Formula	Space group	System	Method	Result	experiment
PtNi₃Si₅	P3m1	substitutional Pd on the Ni site (next to 1 Pt and 7 Si), 1 in 12	DFT-HSE06	mean density of states in a window of roughly ±0.4 eV centred on E_F 0.240 states/eV per atom	-
Ti5AlPb2	I4/mcm	(101) surface, 11.6 Å film	DFT-PBEsol	mean density of states in a window of roughly ±0.2 eV centred on E_F 1.297 states/eV per atom	-
LiCaAs	P4/nmm	-	DFT-r2SCAN	formation energy per atom -1.22 eV atom⁻¹	-
rock-salt gallium nitride	-	substitutional Br on the N site, 1 in 27	DFT-PBEsol	energy of substitution 4.09 eV	-
TaNiRh	C2	-	DFT (LDA)	mean density of states in a window of roughly ±0.4 eV centred on E_F 0.628 states/eV per atom	-
Pt₅CdP	P4/mmm	-	mTASK	mean density of states in a window of roughly ±0.4 eV centred on E_F 0.374 states/eV per atom	-
B2 uranium antimonide	-	(1 1 0) slab, 7.8 Å film	DFT (LDA)	calculated band gap 0.00 eV	bulk USb (NaCl type, Fm-3m): band gap 0 eV (metallic, no gap)
Fe₃CoPt₄	P4/mmm	-	EAM (force field)	G_H 59.67 GPa; VRH Young's modulus 164.1 GPa; C11 325.6 GPa; C12 148.3 GPa; C13 198.0 GPa; C33 235.3 GPa	-